First-principles data

Formula & Space group & System & Method & Remark & Result \\
\hline
Ge$_6$As$_5$P & - & two-dimensional crystal & revPBE & doubtful & ionization potential (IP) 5.18 eV \\
YMnAl & P4/nmm & (100) surface, 10.5 Å film & PET-OMat-S (machine-learned potential) & - & surface energy γ 1.31 J/m2 \\
Ni2AuIn2 & P3m1 & - & MACE-MPA-0 (machine-learned potential) & - & elastic constant C$_{44}$ 37.19 GPa \\
Al$_3$V$_3$N$_8$ & P$\bar{6}$, no. 174 & neutral aluminum on the vanadium site, 28-atom simulation cell & DFT (PBEsol) & doubtful: a reported test of magnetic order or of stability may not show what is said of it & density of states within about 0.4 eV of the Fermi energy 0.017 states/eV per atom \\
NbP & I4$_1$md, no. 109 & - & DFT (PBEsol) & doubtful: it includes the strain energy of another functional's geometry & formation energy from the elements -1.11 eV atom⁻¹ \\
TiNiGe & Pnma & (010) surface, 7.4 Å film & DFT-LDA & doubtful: it includes the strain energy of another functional's geometry & surface energy γ 2.64 J/m2 \\
InSb-I & - & zinc incorporated on the indium sublattice, substitution level 1/16 & DFT (PBE) & - & a 6.604 angstrom; average distance from the dopant site to its 4 nearest neighbors 2.694 angstrom; relative variation of the volume per atom -1.615 % \\
ordered Ge$_{0.25}$Si$_{0.75}$(100) slab & Pmn2$_1$, no. 31 & H-terminated 5.9 Å slab & r2SCAN meta-GGA & - & ionization potential (IP) 5.30 eV \\
ThRu$_3$B$_2$ & P6/mmm, no. 191 & neutral ruthenium monovacancy, 36-atom simulation cell & DFT (PBEsol) & - & density of states within about 0.4 eV of the Fermi energy 0.661 states/eV per atom \\
Al$_2$NP & R$\bar{3}$m, no. 166 & neutral interstitial oxygen, 28-atom simulation cell & r2SCAN meta-GGA & - & maximum atomic displacement in the host lattice 0.737 angstrom \\
Zn$_3$Tl$_3$Al$_2$GaO$_{12}$ & Cm, no. 8 & - & DFT (PBE) & - & conduction-band effective mass 0.18 m0 \\
ordered WS$_{1.5}$Se$_{0.5}$ & Cm, no. 8 & two-dimensional crystal, N = 2 layers & HSE06@PBE & doubtful & ionization potential (IP) 5.29 eV \\
WMoS$_3$Te & Pm, no. 6 & - & DFT-LDA & doubtful & conduction-band effective mass 0.66 m0 \\
ThPt$_3$ & P6$_3$/mmc, no. 194 & - & r2SCAN meta-GGA & - & density of states within about 0.4 eV of the Fermi energy 0.261 states/eV per atom \\
Ag$_2$HgSiTe$_4$(100) slab & I$\bar{4}$2m, no. 121 & 9.4 Å thick film & r2SCAN meta-GGA & - & average nearest-neighbour interatomic distance 2.605 angstrom; z$_{max}$ − z$_{min}$ of the slab's atomic positions 9.702 angstrom; shortest nearest-neighbor distance 2.468 angstrom \\
CoAgCuIn & P3m1, no. 156 & - & MS2 & - & magnetic moment per atom 0.44 Bohr magnetons per atom \\